{"compound": "cubic Ca2ZnTe", "space_group": "Fm-3m", "method": "r²SCAN+rVV10", "density [g/cm³]": 4.23, "energy above competing phases [meV/atom]": 420, "cohesive energy [eV/atom]": 2.81, "states at Fermi level [per eV per atom]": 0.81}
{"compound": "hexagonal Hf4AsSe3", "space_group": "P-6m2", "method": "linear response in r²SCAN", "electron-phonon coupling λ in r2SCAN": 0.50}
{"compound": "Hf2TaN4", "space_group": "I4/mmm", "method": "DFT-r2SCAN", "density [g/cm³]": 11.61, "energy above competing phases [meV/atom]": 125, "cohesive energy [eV/atom]": 7.25, "states at Fermi level [per eV per atom]": 0.18}
{"compound": "orthorhombic YPaAl2C3", "space_group": "Pmn21", "method": "DFT-r2SCAN", "density [g/cm³]": 6.76, "energy above competing phases [meV/atom]": 12, "cohesive energy [eV/atom]": 6.27}
{"compound": "hexagonal K4AuBO3", "space_group": "P-6m2", "method": "DFT-HSE06", "calculated band gap [eV]": 2.0}
{"compound": "La2Ga2I", "space_group": "P-6m2", "method": "DFT-r2SCAN", "calculated band gap [eV]": 0.0}
{"compound": "alpha-AlF3", "space_group": "R-3c", "method": "r²SCAN, of the electrons alone, at long wavelengths", "birefringence": 0.002, "refractive index": 1.398, "measured": "refractive index 1.376"}
{"compound": "half-Heusler TiRhSb", "space_group": "F-43m", "method": "DFT-r2SCAN", "formation energy [eV per atom]": -0.9}